Formula & System & Functional & Remark & Initial-state O 1s binding-energy shift (relative to its element's mean in the defect-free film) [eV] & Initial-state O 1s binding-energy shift (relative to the same atom without the defect) [eV] \\
\hline
am-InGaZnO$_{4}$ & O atom (bonded to 3 In; 3.40 Å from the defect) at interstitial H (charge +1; as a hydroxyl; nearest metals Zn at 2.4 Å, In at 2.7 Å, In at 2.9 Å, Zn at 2.9 Å and In at 2.9 Å) & r2SCAN & not checked against measurements; a learned potential made the glass; includes a lasting rearrangement of the glass; without the cell's charged background, about 0.2 eV higher per unit of positive charge; with the core hole its sign may differ & -0.14 & 0.10 \\